HSE gives the (110) facet of cesium tribromocuprate(II) (#20) (Cs-terminated, with Br beneath, from the bulk band edges) an IP of 6.22 eV.
r2SCAN+rVV10 gives the (20-1) facet of Ge3As2P (#12) (P-terminated, with 2 As beneath, from the bulk band edges) an IP of 4.81 eV.
r²SCAN gives the (01-1) facet of AgTiF6 (#2) (F-terminated, with 2 F beneath, from the bulk band edges) an IP of 8.99 eV.
r2SCAN+U gives the (001) facet of CoSn2O5 (#63) (O-terminated, with SnO beneath, from the bulk band edges) an IP of 6.43 eV.
HSE gives the (100) facet of Cs3(HSeO4)(SeO4) (#11) (terminated by 2 Cs, with 2 O beneath, from the bulk band edges) an IP of 6.80 eV.
HSE gives the (111) facet of Cs2P3 (#69) (Cs-terminated, with P, Cs and P beneath, from the bulk band edges) an IP of 2.69 eV.
r²SCAN gives the (110) facet of clinopyroxene CaZnGe2O6 (#15) (GeO2-terminated, with O beneath, from the bulk band edges) an IP of 8.07 eV.
r2SCAN+U predicts that the (001) facet of wolframite-type manganese(II) molybdate (O-terminated, with O beneath, from the bulk band edges) has an IP of 7.00 eV.
HSE predicts that the (001) surface of MgPSe2S (C2/m) (ending in 2 Se over S, from the bulk band edges) has an IP of 6.66 eV.
HSE gives the (105) facet of tetragonal barium dioxide (terminated by half a layer of BaO2, with BaO2 beneath, from the bulk band edges) an IP of 4.71 eV.
r²SCAN predicts that the (010) surface of CaAgVO4 (Pnma) (ending in O over CaAgVO2, from the bulk band edges) has an IP of 6.34 eV.
r²SCAN predicts that the (001) facet of ordered Ba0.5Sr0.5O2 (#12) (O-terminated, with Ba beneath, from the bulk band edges) has an IP of 3.15 eV.
HSE predicts that the (011) facet of sodium lithium carbonate (#1) (Na-terminated, with Na and O beneath, from the bulk band edges) has an IP of 5.87 eV.
HSE gives the (001) facet of CaTiN2 (#59) (Ca-terminated, with N beneath, from the bulk band edges) an IP of 3.46 eV.
r²SCAN predicts that the (010) facet of La3BiO3 (#12) (La3BiO3-terminated, with La3BiO3 beneath, from the bulk band edges) has an IP of 2.52 eV.
HSE predicts that the (101) facet of YBi(AsO4)2 (#119) (Bi-terminated, with 2 O beneath, from the bulk band edges) has an IP of 6.51 eV.
HSE predicts that the (01-12) facet of Ti2FeNiSb2 (#160) (terminated by 2 Sb, with FeNi beneath, from the bulk band edges) has an IP of 5.12 eV.
r2SCAN+rVV10 gives the (001) facet of C14H13AgBF4N5 (#2) (terminated by H (out of CH), with H (out of AgH), Ag (out of AgH), C (out of CH) and C beneath, from the bulk band edges) an IP of 5.11 eV.
HSE predicts that the (011) surface of BeGeAsP (I212121) (ending in half a plane of As over Be, from the bulk band edges) has an IP of 4.93 eV.
HSE predicts that the (010) surface of Tm(SeO3)Cl (Pnma) (ending in O over TmSeOCl, from the bulk band edges) (remark: 4f levels left out) has an IP of 8.46 eV.
r²SCAN predicts that the (10-3) facet of dicalcium diborate (#14) (terminated by O (out of CaBO4), with CaBO, CaBO3 (out of CaBO4) and CaBO4 beneath, from the bulk band edges) has an IP of 6.04 eV.
r2SCAN+rVV10 predicts that the (010) facet of boron thiophosphate (#23) (terminated by 2 S, with BP beneath, from the bulk band edges) has an IP of 6.12 eV.
r²SCAN predicts that the (100) facet of SrLa2O4 (#227) (terminated by half a layer of Sr, with 2 O beneath, from the bulk band edges) has an IP of 4.74 eV.
HSE predicts that the (010) surface of Ag2HgSiS4 (Pmn21) (ending in Ag2S2 over SiS, from the bulk band edges) has an IP of 5.99 eV.